First-principles data

Formula	System	Theory	Remark	Result
InP	Pt$_{In}$ defect, net spin moment: 3 μB for charge 0, 2 μB for charge -1	DD-r²SCAN	the spin is unsure; such values missed their lab check	classical (Franck-Condon) emission energy for radiative electron capture at charge 0 0.43 eV; optical ionization energy (vertical) for electron detrapping from charge -1 0.82 eV; E$_{em}$ for hole capture at q = -1 (vertical, if radiative) 0.66 eV; Franck-Condon photoionization energy for hole release from charge 0 1.05 eV
entrance-channel complex of the gas-phase Ti(CH$_3$)Cl$_3$ + Al(C$_2$H$_5$)$_3$ → Ti(C$_2$H$_5$)Cl$_3$ + Al(C$_2$H$_5$)$_2$(CH$_3$) exchange reaction	singlet spin state	ωB97M-V//ωB97X-D3(BJ)	not checked against measurements	relative enthalpy ΔH at 298 K (isolated reactants taken as zero) -30.8 kJ/mol
wurtzite AlN co-doped with Be (12.5% of cation sites) and Ti (12.5% of cation sites)	zero external stress, single Al$_{36}$Be$_6$Ti$_6$N$_{48}$ SQS cell, concerted ferroelectric switching via layered hexagonal geometry	r²SCAN+rVV10	-	mean anion shift relative to the cation sublattice 1.115 Å; average dynamical charge per anion along the switching path -2.98 e
CHOH on PF$_3$-precovered Ru(0001) (2.9 PF$_3$/nm²)	surface cell area 1.02 nm²	rev-vdW-DF2	an adsorbed state may be short-lived	closest C(ads)–Ru(surf) contact 2.07 Å; closest O(ads)–Ru(surf) contact 2.21 Å; C-H bond length of the adsorbed species 1.10 Å; C-O bond length of the adsorbed species 1.45 Å; O-H bond length of the adsorbed species 0.98 Å
α-cristobalite SiO2(101) with 4.9 single silanols per nm²	In atom (in CH5InN; bonded to N and C, and to 2 O of the surface) of the adsorbed product of the step O-InMe2* + NH3 → O-InMe(NH2)* + CH4 (earlier: InMe3 binds at O-H and loses Me as CH4), coverage 0.61 per nm²	PBEsol ΔSCF on r²SCAN+rVV10 geometries	its lab check passed, but had no case like this; its calibration, in a metal, may not carry over; the product may have lower forms	In 3d5/2 core ionization energy (relative to the vacuum level of the surface with no adsorbate, calibrated using one experimental peak) 451.09 eV
an O vacancy near the interface of Al2SiO5 on GaN(0001)	1.1 Å into the amorphous Al2SiO5 from interface 2, the N face, (000-1), of GaN against Al2SiO5	HISS	one site in one model; a metastable level in HSE06; the same calculation in HSE06 missed its lab check	+1/0 trap level above the GaN valence band edge 2.19 eV
gas-phase reaction AlH2Me → AlH2 + Me	-	a collision-limit estimate on CCSD(T)//PBE0-D3(BJ)	not checked against measurements	maximum possible log10 k∞ at 200 °C, k∞ in s⁻¹ -20.4; maximum possible log10 k∞ at 300 °C, k∞ in s⁻¹ -13.8; maximum possible log10 k∞ at 400 °C, k∞ in s⁻¹ -9.2
Ge	Co$_{Ge}$ defect, at the measured lattice, charge 0, spin 1/2, about C3v symmetry, nucleus: Co with 4 Ge at 2.35 to 2.38 Å, part of the defect and with the most spin	HSE06 hybrid DFT	transition-metal guests' couplings missed their lab check; may be spin-contaminated; the orbital term is left out, and may be large	⁵⁹Co HFC principal value A$_{ii}$ of least magnitude -39.1 MHz; cobalt-59 hyperfine coupling tensor eigenvalue with the second-largest absolute value -172 MHz; principal value of A(⁵⁹Co) with the largest absolute value -172 MHz; core-polarization contribution to the isotropic hyperfine coupling of ⁵⁹Co -529 MHz
4H-SiC	C$_{i}$-Sc$_{Si}$ associate, 4H polytype, charge -2, spin 1/2, on the quasi-cubic site of Si, about Cs symmetry, nucleus: C with 4 Si at 1.86 to 1.94 Å, 2.69 Å from the atom with the most spin, mean of 2 alike	r²SCAN on HSE06 geometries	in a test radical the isotropic part was over 25% off the all-electron value	¹³C isotropic hyperfine parameter a$_{iso}$ 39.2 MHz; axial component b of the carbon-13 hyperfine tensor (A∥ = a + 2b) 2.89 MHz
perovskite (SrZrO$_3$)_8 cell with Zn occupying 1 and Nb occupying 2 of the Zr positions	lowest-energy arrangement found, stress-free, space group P$\bar{1}$, pseudocubic axes with a ≤ b ≤ c, single domain at 0 K, clamped strain	DFT (PBEsol)	the same calculation in r2SCAN+rVV10 missed its lab check	lowest principal static k-value 42.8; second-largest principal static dielectric constant 46.6; largest eigenvalue of the static dielectric tensor 60.2
a-In-Zn-O (cation ratio In:Zn = 1:3)	O atom (bonded to 1 In and 3 Zn; 3.65 Å from the defect) at an O vacancy (charge +2; the missing O was bonded to 1 In and 3 Zn; nearest metals Zn at 2.1 Å, Zn at 2.1 Å, In at 2.5 Å, Zn at 2.8 Å and In at 3.3 Å)	LAK on r²SCAN geometries	such values missed their lab check; a learned potential made the glass	¹⁷O quadrupolar coupling constant C_Q -2.41 MHz
fluorinated anatase TiO2(001), with 4.7 terminal F per nm²	etch step HCl(g) → Cl (on 1 Ti) + H (on 1 O), with the surface's Ti-F formed (HCl splitting its H-Cl bond, starting over Ti and O), 1.28 nm² cell	r²SCAN+rVV10	-	chlorine-hydrogen distance in the transition-state geometry, for the bond that breaks 1.37 Å; lower bound on ν‡, the imaginary frequency at the saddle point 339 cm-1